| Crystal | Space group | Case | Theory | Result |
|---|---|---|---|---|
| Zn₂Cd₃S₅ | C2 | (100) face, thickness t = 17.9 Å | hybrid DFT (HSE06) | mean distance to the nearest neighbour 2.360 Å; distance between the film's outermost nuclei 18.02 Å; shortest distance between two atoms 2.131 Å |
| NiCu2AgAl | Pm | - | EAM (force field) | volume 14.0 Å³/atom |